First-principles data

1. TaNiPt₆ in Fmmm: r²SCAN mean Bader basin volume (Ta) 11.7 Å³, mean Bader basin volume (Ni) 10.7 Å³, mean Bader basin volume (Pt) 16.2 Å³